Simulation summary

crystal	space group	system	theory	remark	result
a-In-Zn-O (cation ratio In:Zn = 1:3)	-	O atom (bonded to 2 In and 2 Zn; 2.80 Å from the defect) at interstitial H (charge -1; as H on metal; nearest metals Zn at 1.7 Å, Zn at 1.7 Å, In at 2.6 Å, Zn at 2.8 Å and Zn at 3.0 Å)	DFT-r2SCAN	such values missed their lab check; a learned potential made the glass; usually not the lowest form at this charge; includes a lasting rearrangement of the glass; the sign means little, as η is near 1	quadrupole coupling C_Q of ¹⁷O 1.71 MHz; field-gradient asymmetry η 0.99
dissociation of ScCl3(AsH3)⁺ into ScCl3 and AsH3⁺ in the gas phase	-	-	ωB97M-V//ωB97X-D3(BJ)	not checked against measurements	dissociation energy at 0 K 0.58 eV
2H-MoSe2 (P63/mmc) with Nb on 2% of the Mo sites (3.2×10²⁰ cm⁻³)	-	bulk layered crystal, periodic array of neutral dopants, at the undoped r2SCAN+rVV10 lattice, no spin-orbit coupling	LAK on r2SCAN+rVV10 geometries	the same calculation in HSE06 missed its lab check	optical effective mass of the holes 0.972 m_e; unscreened plasma energy 0.677 eV
3C-silicon carbide	F-43m	O(C)–V(Si), 3C polytype, charge -1, spin 1/2, about Cs symmetry, nucleus: O with 3 Si at 1.83 Å, part of the defect, 3.5 Å from the atom with the most spin	r2SCAN on HSE06 geometries	in a test radical the isotropic part was over 25% off the all-electron value	isotropic ¹⁷O hyperfine coupling a 2.89 MHz; axial ¹⁷O hyperfine coupling b (A∥ = a + 2b) -0.28 MHz
hydroxylated α-Al2O3(0001) at 15.3 bridging OH per 100 Å², after replacing 5.1 OH per 100 Å² by Br	-	reaction OH(surface) + 1/2 Br2(g) → Br(surface) + 1/2 O2(g) + 1/2 H2(g), 1.37 nm² cell	HSE06//r2SCAN+rVV10	not checked against measurements; a rebuilt layer, which a real surface needn't reach	mean reaction energy (from zero up to this coverage) 2.43 eV
the gas-phase protolysis NiCp2 + HI → NiCpI + CpH	-	-	ωB97X-D3(BJ)	-	reaction entropy at 298 K and 1 bar 36.1 J/(mol K); zero-point contribution to the reaction enthalpy 12.5 kJ/mol
interstitially incorporated Zn in amorphous SiO2	-	charge +1, mean over cells' lowest sites	DFT-r2SCAN	this method missed its lab check; a learned potential made the glass	distance from Zn to its nearest atom 2.12 Å
trigonal BaGa2H2	P-3m1	r2SCAN structure	r2SCAN with spin–orbit coupling + Boltzmann transport with a constant relaxation time	the same calculation in r2SCAN missed its lab check on Hall coefficients for a constant mean free path; its Fermi surface is small, so slight doping could change this greatly; the mean Hall coefficient's sign depends on the scattering that is assumed	ordinary weak-field Hall coefficient at 295 K (negative if electron-like) (field along a) -84.3 ×10⁻¹⁰ m³/C; ordinary weak-field Hall coefficient at 295 K (negative if electron-like) (field along c) 419 ×10⁻¹⁰ m³/C; ordinary weak-field Hall coefficient at 295 K (negative if electron-like) (averaged over directions) 83.6 ×10⁻¹⁰ m³/C
the aqueous cleavage of the Ge-Ge bond of GeHF2-GeH3 (a cluster model of germanium) by HF2⁻	-	3 further explicit waters, etchant at 1 mol/L, associative path	r2SCAN-D4/SMD//B3LYP-D4	this method missed its lab check; no saddle was found, so a constrained structure stands in for it	Gibbs energy of the first transition state relative to the separated reactants (Ge-F forms and H transfer, 25 °C) 25.3 kJ/mol
TiN(111), with a full layer of O in the places of the next N, after adsorbing 19.4 F per nm²	-	reaction HF(g) → F(surface) + 1/2 H2(g), 0.93 nm² cell	r2SCAN+rVV10	not checked against measurements; a rebuilt layer, which a real surface needn't reach	mean reaction energy (from zero up to this coverage) -0.79 eV
polar orthorhombic (Pca21) HfO2 with Mg on 3.12% of the cation sites and compensating vacancies on 1.56% of the O sites	-	(001) film at -1% biaxial strain, one quasi-random Hf31MgO63 cell, uniform polarization reversal with the polar and spacer layers swapping roles	DFT-r2SCAN	the same calculation in r2SCAN+rVV10 missed its lab check; real films switch at far lower fields	intrinsic coercive field from the path's steepest slope (forward) 16.3 MV/cm; intrinsic coercive field from the path's steepest slope (backward) 13.8 MV/cm
Ge dangling bond bonded to two O atoms and one Ge atom near the interface between GeO2 and Ge(001) in model 2	-	1.2 Å into the amorphous GeO2 from interface 1	DFT-HSE06	one site in one model	net spin moment (charge state 0) 1 μB; length of the Ge atom's shortest bond, to O (charge state 0) 1.778 Å; intrinsic atomic orbital (IAO) charge of the Ge atom (charge state 0) 0.86 e; largest Hirshfeld spin of one atom, on Ge (charge state 0) 0.43 μB
zinc-blende SiGe	F-43m	interstitial Co, an ordered alloy, net spin 2 μB at charge +1 and 3 μB at charge 0	HISS	this method missed its lab check	transition level above valence band (+1/0) 1.28 eV; transition level below conduction band (+1/0) 0.07 eV
surface step Ta(CO)(ads) → Ta(ads) + CO(ads) on Al3Ta(110) with Al termination	-	-	rev-vdW-DF2	this method puts whole depositions too far uphill	reaction energy (each species adsorbed separately) 1.26 eV
decomposition of surface-bound H2 to 2 surface-bound hydrogen atoms on Rh(111) already carrying 9.9 O per nm²	-	1.01 nm² cell	harmonic transition-state theory on RPBE//rev-vdW-DF2	the layer rearranges into a higher form than its reference, and a lower one may exist; the search may have missed a lower arrangement of the layer; getting through the layer probably has a higher barrier	log10 of the forward rate constant in s⁻¹ (200 °C) 3.5; log10 of the forward rate constant in s⁻¹ (300 °C) 4.7; log10 of the forward rate constant in s⁻¹ (400 °C) 5.5; log10 of the backward rate constant in s⁻¹ (300 °C, per site at unit coverages) 9.9; log10 of the reaction probability per collision from the gas (300 °C, if the layer doesn't block it) -8.0
low-density amorphous InGaZnO4 (5.24 g/cm³)	-	Ga atom (bonded to 4 O; 3.22 Å from the defect) at an O vacancy holding two H (charge 0; as two H on metals; the missing O was bonded to 2 In and 2 Zn; nearest metals In at 1.9 Å, In at 2.2 Å, Zn at 2.3 Å, Zn at 2.3 Å and Ga at 3.4 Å)	HSE06 on r2SCAN geometries	such values missed their lab check; a learned potential made the glass	quadrupole coupling C_Q of ⁷¹Ga 27.0 MHz
Cu2O(100) surface bearing 5.6 bridging OH groups per nm², representing the native oxide of copper	-	reaction Ru(EtCp)2 → C14H17Ru* + H* (by C-H scission, and then H2O leaves to the gas, taking the surface's OH with it; Ru(EtCp)2 = bis(ethylcyclopentadienyl)ruthenium), 1.43 nm² cell	r2SCAN+rVV10	this method missed its lab check on barriers	activation barrier (from the adsorbed state) 1.62 eV; transition-state energy (relative to the separated reactants) 0.51 eV
bare (110) face of NiAl	-	reaction Hf(NMe2)4 → Hf(NMe2)3* + NMe2* (Hf(NMe2)4 = tetrakis(dimethylamido)hafnium), 0.92 nm² cell, gas at 10 Pa	transition-state theory on optB88-vdW//r2SCAN+rVV10	r2SCAN+rVV10 missed its lab check on sticking probabilities; crowded by its periodic images; the saddle may be that of another motion	log10 of the rate constant of the reaction from the adsorbed state in s⁻¹ (250 °C) 5.6
CH2N adsorbed on Ru/Si-terminated CsCl-type RuSi(110)	-	-	r2SCAN+rVV10//rev-vdW-DF2	the same calculation in rev-vdW-DF2 missed its lab check	formation energy (against CH4(g), NH3(g) and H2(g)) 1.18 eV
gas-phase dissociative ionization e⁻ + ZnCl(NEt2) → Zn(NEt2)⁺ + Cl + 2 e⁻	-	-	PBE0-D3(BJ)//ωB97X-D3(BJ)	not checked against measurements	thermochemical threshold energy at 0 K 11.57 eV
polar Pca2₁ Hf0.5Zr0.5O2 with cation-site Ta and anion-site N fractions of 6.25% and 3.12% respectively	-	stress-free, one quasi-random Hf15Zr15Ta2O62N2 cell	DFT-r2SCAN	not checked against measurements	lattice constant a 5.263 Å; lattice constant b 5.041 Å; lattice constant c 5.075 Å
H2S adsorbed on α-cristobalite SiO2(101) with 4.9 NH2 per nm²	-	coverage 0.61 per nm², intact	RPA@PBEsol//r2SCAN+rVV10	not checked against measurements; the surface is metastable, as it has a lower form	adsorption energy (negative if bound) -0.32 eV
amorphous indium gallium zinc oxide with an atomic ratio of In:Ga:Zn = 2:1:1	-	O atom (of a hydroxyl; neighbours In at 2.13 Å (which has 4 O), In at 2.39 Å (6 O), In at 2.57 Å (6 O); H at 0.968 Å; 0.97 Å from the defect) at interstitial H (charge +1; as a hydroxyl; nearest metals In at 2.6 Å, In at 2.8 Å, In at 2.8 Å, In at 3.0 Å and Ga at 3.1 Å)	r2SCAN ΔSCF	a learned potential made the glass; without the cell's charged background, about 0.2 eV higher per unit of positive charge	core-level O 1s binding-energy shift (relative to its element's mean in the defect-free film) 1.88 eV
Si(100)-2×1 with the dangling bond of every dimer atom saturated by one Cl	-	etch step Cl2(g) → Cl (on the site's neighbour Si) + Cl (on the site's own Si), with the surface's Si-Si (the named bond) parted (the first reaction of Cl2 near the Si-Si dimer bond of (*O)(*Si)(*SiCl)SiCl; O inserted in one of its back bonds), 1.18 nm² cell	RPBE//r2SCAN+rVV10	r2SCAN+rVV10 missed its lab check on barriers; another bond may react more easily	activation barrier (from the adsorbed state) 1.06 eV; transition-state energy (relative to the separated reactants) 1.18 eV; reverse barrier 1.96 eV; overall barrier (largest rise from any state to a later one) 1.18 eV
pristine W(110)	-	C atom (in C5O5W; bonded to O and W, and to 3 W of the surface; C-O 1.38 Å, C-W 2.25 Å, C-surface W 2.09 to 2.27 Å) of reacted W(CO)6 (split into C5O5W (on W) and CO (on W)), coverage 0.88 per nm²	r2SCAN+rVV10	other products may be lower	height above the adsorbate-free surface's top heavy atom 1.3 Å
gas-phase reaction AlCl3(NHMe2) → AlCl3 + HNMe2	-	-	a collision-limit estimate on ωB97M-V//PBE0-D3(BJ)	not checked against measurements	log10 of an upper bound on the high-pressure rate constant in s⁻¹ (200 °C) -1.5; log10 of an upper bound on the high-pressure rate constant in s⁻¹ (300 °C) 2.0; log10 of an upper bound on the high-pressure rate constant in s⁻¹ (400 °C) 4.5
monoclinic HfO2	P21/c	Ti on Hf's site next to a vacancy of O, charge 0, spin 1, on the O site with 3 Hf at a mean 2.08 Å, about C1 symmetry, nucleus: Hf with 7 O at 2.06 to 2.26 Å, 3.33 Å from the atom with the most spin	PBEsol on HSE06 geometries	hardly checked against measurements for such a metal; the isotropic part lacks core polarization	isotropic ¹⁷⁷Hf hyperfine coupling a 6.96 MHz; axial ¹⁷⁷Hf hyperfine coupling b (A∥ = a + 2b) -0.26 MHz
H2(ads) on TiSi2(021) (C49 structure, Si termination, a < c < b)	-	-	rev-vdW-DF2	this method missed its lab check	adsorption energy (negative if bound) -0.05 eV
diamond-cubic germanium	Fd-3m	Sn(Ge)–H(i), net spin 0 μB at charge +1 and 1 μB at charge 0, in a metastable form at charge +1	HISS	one charge is never the lowest (negative U); the pair isn't bound at some charges; one charge would lose its carrier to a band	mass-weighted displacement ΔQ between the charge states (+1/0) 2.55 amu^½ Å; largest displacement of an atom between the charge states (+1/0) 0.19 Å
polar orthorhombic ZrO2 (space group Pca2_1) with 6.25% of the cations replaced by Lu and 6.25% by Ta	-	stress-free, one quasi-random Zr28Lu2Ta2O64 cell, uniform polarization reversal with the polar and spacer layers swapping roles	r2SCAN+rVV10	this method missed its lab check; another path to the same state is lower; real films switch at far lower fields	intrinsic coercive field from the path's steepest slope (forward) 14.4 MV/cm; intrinsic coercive field from the path's steepest slope (backward) 14.7 MV/cm
amorphous WO3 with an OH density of 4.1 nm⁻², as a model of native W oxide	-	reaction C3H9Si* + H2 → C3H10Si + H* at a full inhibitor layer of (dimethylamino)trimethylsilane (bound by SiMe3(NMe2) + H* → SiC3H9* + C2H7N; 2.7 per nm²), 1.46 nm² cell, gas at 10 Pa	transition-state theory on HSE06-D3(BJ)//r2SCAN+rVV10	r2SCAN+rVV10 missed its lab check on layers' densities and losses; a higher saddle may lie on the way; one patch of a glass that a learned potential made; the loss may only thin the layer	log10 of the net rate per site in s⁻¹, ignoring competing reactions (150 °C) -24.2; log10 of the net rate per site in s⁻¹, ignoring competing reactions (250 °C) -18.9; log10 of the net rate per site in s⁻¹, ignoring competing reactions (350 °C) -15.4; log10 of the net rate per site in s⁻¹, ignoring competing reactions (450 °C) -12.8
hexagonal AlN (aluminum nitride)	P63mc	substitutional C on the N site at the (10-10) IDB*, charge -1	DFT-r2SCAN	-	Bader charge of C (on the site nearest the fault plane) -3.10 e; distance from C to its nearest atom (on the site nearest the fault plane) 1.875 Å; Bader charge of C (far from the fault) -3.09 e; distance from C to its nearest atom (far from the fault) 1.885 Å